Calculated properties

crystal  case  functional  remark  oxygen-17 quadrupole coupling constant (QCC) [MHz]
alpha-Al2O3  vacancy on the aluminum sublattice adjacent to carbon on the aluminum site, charge 0, spin 1, about C1 symmetry, nucleus: O with 4 Al at 1.85 to 2.07 Å, 2.45 Å from the atom with the most spin  r2SCAN on HSE06 geometries  the ground state is unsure; the sign means little, as η is near 1  0.74